DFT results

amorphous ZrO2 film on amorphous SiO2, Si atom (bonded to 4 O at 1.57 to 1.62 Å; 5.8 Å into the amorphous SiO2 from the interface) in a stack | PBEsol ΔSCF on HSE06 geometries (remark: atoms' shifts narrowly missed their lab check; one small model of the interface; the frozen core made Si's shifts 12% too large in test molecules) | core-level Si 2p binding-energy shift (relative to the mean line inside the amorphous SiO2) -0.18 eV | initial-state part of the Si 2p shift (relative to the mean line inside the amorphous SiO2) -0.20 eV | final-state (screening) part of the Si 2p shift (relative to the mean line inside the amorphous SiO2) 0.02 eV
SiO2 on Si(111), Si atom (bonded to 3 Si at 2.36 to 2.37 Å; 0.0 Å from the defect's centre; 0.4 Å into the Si from the interface) at a Si dangling bond (backed by three Si, a centre of the Pb family) (charge -1; 0.4 Å into the Si from the interface) in a stack | HSE06 ΔSCF (remark: atoms' shifts narrowly missed their lab check; one small model of the interface; the frozen core made Si's shifts 12% too large in test molecules) | core-level Si 2p binding-energy shift (relative to the mean line inside the Si without the defect) -1.48 eV
diamond cubic Si, interstitial Zn (Zn_i), charge 0, atom: Si with 4 Si at 2.36 to 2.41 Å and 1 Zn at 2.46 Å, 2.5 Å from the defect | HSE06 ΔSCF on r2SCAN geometries (remark: such values missed their lab check; one k-point can split like atoms by about 0.3 eV; the frozen core may make Si's shifts 10 to 20% too large) | core-level Si 2p binding-energy shift (relative to the perfect crystal) 0.25 eV
4H-SiC (P63mc), vacancy of Si, 4H polytype, charge -4, on the Si site with 4 C at 1.88 to 1.89 Å, atom: Si with 4 C at 1.77 to 1.92 Å, 3.0 Å from the defect | HSE06 ΔSCF on r2SCAN geometries (remark: such values missed their lab check; the frozen core may make Si's shifts 10 to 20% too large) | core-level Si 2p binding-energy shift (relative to the same site in the perfect crystal) -1.96 eV | core-level Si 2p binding-energy shift (relative to the mean over Si's sites in the perfect crystal) -1.94 eV
nitrogen-containing SiO2 on the ±(0001) surfaces of 4H-SiC, Si atom (bonded to 3 O at 1.61 to 1.65 Å and 1 Si at 2.53 Å; 1.4 Å from the defect's centre; 4.7 Å into the amorphous SiO2 from the interface at the Si face (0001) of 4H-SiC) at an O vacancy (charge 0; 5.4 Å into the amorphous SiO2 from the interface at the Si face (0001) of 4H-SiC) in a stack | PBEsol ΔSCF on HSE06 geometries (remark: atoms' shifts narrowly missed their lab check; one small model of the interface; the frozen core made Si's shifts 12% too large in test molecules) | core-level Si 2p binding-energy shift (relative to the same atom without the defect) -0.58 eV | initial-state part of the Si 2p shift (relative to the same atom without the defect) -0.04 eV | final-state (screening) part of the Si 2p shift (relative to the same atom without the defect) -0.54 eV
SiO2 on Ge(001), Si atom (bonded to 4 O at 1.60 to 1.64 Å; 1.4 Å into the amorphous SiO2 from the interface) in a stack | PBEsol ΔSCF on HSE06 geometries (remark: atoms' shifts narrowly missed their lab check; one small model of the interface; the frozen core made Si's shifts 12% too large in test molecules) | core-level Si 2p binding-energy shift (relative to the mean line inside the amorphous SiO2) -0.85 eV | initial-state part of the Si 2p shift (relative to the mean line inside the amorphous SiO2) -0.22 eV | final-state (screening) part of the Si 2p shift (relative to the mean line inside the amorphous SiO2) -0.63 eV
HfO2/SiO2 on Si(001) (model 2), Si atom (bonded to 4 Si at 2.35 to 2.38 Å; 1.7 Å into the Si from the Si/SiO2 interface at the channel's lower face) in a stack | r2SCAN ΔSCF on HSE06 geometries (remark: atoms' shifts narrowly missed their lab check; one small model of the interface; the frozen core made Si's shifts 12% too large in test molecules) | core-level Si 2p binding-energy shift (relative to the mean line inside the Si) -0.15 eV
orthorhombic HfO2(100) film on an amorphous SiO2 substrate, Si atom (bonded to 4 O at 1.59 to 1.64 Å; bonded to the added O; 0.5 Å into the amorphous SiO2 from the interface) at interstitial O (charge -2; 0.6 Å into the amorphous SiO2 from the interface) in a stack | PBEsol ΔSCF on HSE06 geometries (remark: atoms' shifts narrowly missed their lab check; one small model of the interface; the frozen core made Si's shifts 12% too large in test molecules) | core-level Si 2p binding-energy shift (relative to the mean line inside the amorphous SiO2 without the defect) -1.71 eV | initial-state part of the Si 2p shift (relative to the mean line inside the amorphous SiO2 without the defect) -1.19 eV | final-state (screening) part of the Si 2p shift (relative to the mean line inside the amorphous SiO2 without the defect) -0.52 eV
Si(001) with an overlayer of Si4O5N2, Si atom (bonded to 1 O at 1.62 Å, 1 N at 1.84 Å and 2 Si at 2.36 to 2.41 Å; 2.3 Å from the defect's centre; 0.7 Å into the Si from the interface) at interstitial H (charge +1; at the interface) in a stack | PBEsol ΔSCF on HSE06 geometries (remark: atoms' shifts narrowly missed their lab check; one small model of the interface; the frozen core made Si's shifts 12% too large in test molecules) | core-level Si 2p binding-energy shift (relative to the same atom without the defect) 0.69 eV | initial-state part of the Si 2p shift (relative to the same atom without the defect) 0.79 eV | final-state (screening) part of the Si 2p shift (relative to the same atom without the defect) -0.10 eV
relaxed-Si0.75Ge0.25(001)/SiO2 heterostructure, Si atom (bonded to 1 O at 1.67 Å and 3 Si at 2.32 to 2.44 Å; 1.8 Å into the Si0.75Ge0.25 from the interface) in a stack | PBEsol ΔSCF on HSE06 geometries (remark: atoms' shifts narrowly missed their lab check; one small model of the interface; the alloy is an ordered stand-in; the frozen core made Si's shifts 12% too large in test molecules) | core-level Si 2p binding-energy shift (relative to the mean line inside the Si0.75Ge0.25) 0.79 eV | initial-state part of the Si 2p shift (relative to the mean line inside the Si0.75Ge0.25) 0.46 eV | final-state (screening) part of the Si 2p shift (relative to the mean line inside the Si0.75Ge0.25) 0.33 eV